Simulation summary

LAK on r²SCAN geometries predicts that an H atom (neighbours Ga at 1.57 Å (which has 3 O); nearest O at 2.72 and 2.80 Å) at an O vacancy holding one H (charge -1; as H on metal; the missing O was bonded to 2 Ga and 2 Zn; nearest metals Ga at 1.8 Å, Zn at 2.5 Å, Ga at 2.9 Å, In at 3.3 Å and Zn at 3.5 Å) in a-InGaZnO₄ at a low density of 5.24 g/cm³ (remark: such values missed their lab check, which had only other elements; a learned potential made the glass; it may ionize in a larger cell; metals trap two of the electrons, and in HSE06 such forms are almost never as stable as charge +1; includes a lasting rearrangement of the glass) has a ²H quadrupole coupling C_Q (eQV_zz/h) of 0.077 MHz and a quadrupolar asymmetry parameter η_Q of 0.03.